DFT results

* AgCuCdSiSe4 (I-4): r²SCAN computed band gap 0.66 eV
* orthorhombic NiSbSe (Pmn2_1), on the lattice of CuSbSe: r²SCAN electron-phonon coupling constant λ 0.374, electrons' mean free path at 300 K 5.811 nm
* η-AuSn4 (Ccce), -0.8% uniaxial strain along [001]: GGA-PBEsol lowest optical phonon at the zone centre (negative if imaginary) 31.90 cm⁻¹
* tetragonal Ba4SbTe2Cl (I4/mmm): GGA-PBEsol (remark: doubtful) electron effective mass 0.36 m_e
* hexagonal LaCuP (P6_3/mmc), on the lattice of LaRhP: HSE computed band gap 0.00 eV
* cubic ZrAuGa (F-43m), +1.5% uniaxial strain along [001]: PBEsol on HSE06 bands+SOC (remark: doubtful) hole mobility at 300 K (along the stress) 72.75 cm²/(V s)
* trigonal GaB2P2Sb (P3m1): r²SCAN electron effective mass 0.33 m_e
* orthorhombic KHg2AlS4 (I222): r²SCAN static dielectric constant 9.1
* BaMn2NAs (I4mm): SevenNet-0 (machine-learned potential) bulk modulus 78 GPa
* monoclinic Al3PAsSb (Cm): r²SCAN formation energy -0.51 eV/atom
* hexagonal SiGe (P6_3mc), -0.5% biaxial strain in the (10-10) plane: GFN1-xTB (tight binding) volume 23.0 Å³/atom
* orthorhombic ZnY3N (Pmmm): WC density of states within about 0.2 eV of the Fermi level 0.739 states/eV per atom